Calculated properties

1. hafnium dioxide [Pca2_1], v_O defect, charge +1, spin 1/2, on the O site with 3 Hf at a mean 2.10 Å, about C1 symmetry, nucleus: Hf with 6 O at 2.03 to 2.18 Å, 3.9 Å from the atom with the most spin: r2SCAN on HSE06 geometries (remark: hardly checked against measurements for such a metal; the electron may be partly the host's own; the orbital term is left out, and may be large; the isotropic part lacks core polarization) isotropic component of the ¹⁷⁷Hf hyperfine tensor 98.6 MHz, axial hyperfine constant b of hafnium-177 with A∥ = a + 2b 7.45 MHz